First-principles data

AgI₄Sb in P2/m was studied in hybrid DFT (HSE06), where its computed band gap equals 1.7 eV.
Be₂Pd₃Sr in P6/mmm was studied in DFT (r2SCAN), where its density equals 7.51 g/cm³, its cohesive energy equals 4.22 eV/atom and its states at Fermi level equals 0.29 per eV per atom.
Within DFT (r2SCAN), CdSe₄SnTl₂ in I4̄2m is found to have a magnetic moment of 0.0 μB per atom.
Within DFT (r2SCAN), HfS in Fm3̄m is found to have a magnetic moment of 0.0 μB per atom.